First-principles data

Task: estimate the SOGGA result for ScTaMo4 in F-43m, cubic.
Answer: cell volume per atom 17.0 A^3/atom

Task: estimate the DFT (PBEsol) result for IrPdHf2 in Fm-3m, cubic.
Answer: cell volume per atom 17.4 A^3/atom

Task: estimate the DFT (r2SCAN) result for Fe2GaB2 in P2/m, monoclinic.
Answer: cell volume per atom 9.1 A^3/atom

Task: estimate the DFT (PBEsol) result for Ag5Sn in P-62m, hexagonal.
Answer: density of states within about 0.2 eV of the Fermi energy 0.308 states/eV per atom

Task: estimate the MACE-MPA-0 (machine-learned potential) result for Sc2ZrCo3 in P4/mmm, tetragonal.
Answer: cell volume per atom 15.7 A^3/atom

Q: What does r²SCAN-L give for PtPdSi in P4/nmm, tetragonal?
A: The heat of formation is -0.50 eV atom⁻¹.

Q: What does DFT (PBEsol) give for PbHgS2 in P3m1, trigonal?
A: The cell volume per atom is 29.3 A^3/atom.

Task: estimate the r²SCAN+D3(BJ)-ATM result for Rb3YCl6 in R-3, rhombohedral.
Answer: static dielectric constant 5.9